DFT results

crystal, space group, functional, average electron effective mass [mₑ]
HfPI, P3m1, vdW-DF2, 1.50